Within r²SCAN, an interstitial Ag atom (Ag_i) in F7GaPb in Imma is found to have a ΔV_rel(Ag_i) of 48.7 Å3 and a change in total cell magnetisation on addition of one silver atom of 0.00 Bohr magnetons.
An interstitial Ag atom (Ag_i) in AlO12P3W in R-3 was studied in r²SCAN, where its ΔV_rel(Ag_i) equals 9.4 Å3 and its change in total cell magnetisation on addition of one silver atom equals 0.99 Bohr magnetons.
Interstitial Ag in MgIn10SnTe12Se6 in P1 was studied in r2SCAN+rVV10, where its ΔV_rel(Ag_i) equals 23.7 Å3 and its change in total cell magnetisation on addition of one silver atom equals 0.00 Bohr magnetons.
Within r2SCAN+rVV10, an interstitial Ag atom (Ag_i) in Hg2In8S13Se3Sn in R3m is found to have a ΔV_rel(Ag_i) of 22.8 Å3.